## ScNbCo2Sb2 (Pmn21)
r²SCAN results
remark: signs depend on the cell's orientation
piezoelectric stress coefficient (e15): 0.66 C/m²
piezoelectric stress coefficient (e24): -0.48 C/m²
piezoelectric stress coefficient (e31): 0.69 C/m²
piezoelectric stress coefficient (e32): -0.46 C/m²
piezoelectric stress coefficient (e33): 0.13 C/m²